Compound	Case	Functional	Remark	Bader charge of Hf (ground state) [e]	Bader charge of Hf (with the core hole, counting its charge) [e]
fluorine-terminated m-HfO2(001) with a bridging F density of 7.6 nm⁻²	surface Hf atom (bonded to 4 O and 2 F, and to Cl of the adsorbate; 1.0 Å below the adsorbate-free surface's top heavy atom) beside intact adsorbed SiMe3Cl, surface coverage 0.95 nm⁻²	r²SCAN on r²SCAN+rVV10 geometries	one of several forms of this termination; the surface is metastable, as it has a lower form; at best metastable, as a reacted form is lower	2.64	2.80